First-principles data

Within PET-OMat-S (machine-learned potential), rhombohedral BaIr2Ni (space group R3m, No. 160) is found to have a bulk modulus of 88 GPa.
monoclinic Sc3Al3PNO6 (space group Cm, No. 8) was studied in GGA-PBEsol, where its electron band mass equals 0.66 m_e.
rhombohedral ordered Ga0.5Al0.5N (space group R-3m, No. 166) (under uniaxial strain of +2.4% in the [11-20] direction) was studied in PET-OMat-S (machine-learned potential), where its volume per atom equals 9.2 Å^3/atom.
Ta2Mo2S7Se (space group P3m1) was studied in rVV10, where its lowest zone-centre optic mode frequency (negative when imaginary) equals 19.49 cm-1.
monoclinic Sc2CrMn2Fe (space group C2/m, No. 12) was studied in r2SCAN+rVV10 (remark: doubtful: it includes the strain energy of another functional's geometry), where its E_f equals 0.18 eV/atom.
tetragonal Nb2PtPd (space group P4/mmm, No. 123) was studied in PET-OMat-S (machine-learned potential), where its Hill-averaged shear modulus GH equals 97.86 GPa, its polycrystalline Young's modulus (Hill) equals 253.0 GPa, its c11 equals 270.0 GPa, its c12 equals 194.5 GPa, its c13 equals 135.8 GPa and its c33 equals 360.1 GPa.
Within GGA-PBEsol, triclinic Au2Al2S2TeSe (space group P1, No. 1) is found to have a lowest zone-centre optic mode frequency (negative when imaginary) of 36.35 cm-1, an average ε∞ of 8.355 and an orientationally averaged refractive index in the long-wavelength limit of 2.890.
tetragonal Ga4BAs5 (space group I-4m2, No. 119) (under uniaxial strain of +2% in the [100] direction) was studied in GFN1-xTB (tight binding), where its lowest zone-centre optic mode frequency (negative when imaginary) equals 43.77 cm-1.
IrCu7 (space group P4/mmm) was studied in GGA-PBEsol, where its bulk modulus equals 190 GPa.
Within GGA-PBEsol, hexagonal Ta4V3 (space group P6/mmm, No. 191) is found to have a c33 of 345.6 GPa, a c44 of 67.36 GPa, a ν_VRH of 0.362, a longitudinal wave velocity of the polycrystalline aggregate of 4.693 km/s, a polycrystalline transverse sound velocity of 2.185 km/s and a Debye characteristic temperature from elastic data of 291.8 K.
Within MS-PBEl, tetragonal Pt5Cu (space group P4/mmm, No. 123) (cell parameters taken from Au5Cu) is found to have a DOS near EF (about ±0.2 eV) of 1.572 states/eV per atom.
Within HSE, NbWRuCu (space group Pmm2) is found to have a DOS near EF (about ±0.2 eV) of 0.593 states/eV per atom and a ⟨vF⟩ of 4.184 10⁵ m/s.